DFT results

r²SCAN+rVV10 gives atomic N adsorbed on β-Si3N4(0001) with 6.0 Si-H and 6.0 NH per nm² (coverage 0.67 per nm²) (remark: at best metastable, as a reacted form is lower in r2SCAN+rVV10; a bond of the surface opens) a shortest N(adsorbate)-Si(surface) bond length of 1.71 Å and a shortest bond length between adsorbate N and surface N of 1.32 Å.

r²SCAN+rVV10 gives NH2 adsorbed on Si(111), with one F on each top Si atom (coverage 0.87 per nm², intact) (remark: an idealized termination) a shortest N(adsorbate)-Si(surface) bond length of 1.79 Å and a maximum change in N–H bond length upon adsorption of -0.005 Å.